Simulation summary

crystal, symmetry, case, theory, cell length c [Å], mass density [g cm⁻³], avg. NN distance r_NN [Å], smallest first-neighbour distance of tantalum [Å], distance from Ta to its farthest first-shell neighbor [Å], strain perpendicular to the (11-20) plane [%]
Li2TaNbO6, R3, (11-20) in-plane biaxial strain of +1%, PBE, 14.10, 5.792, 1.938, 1.904, 2.149, -0.601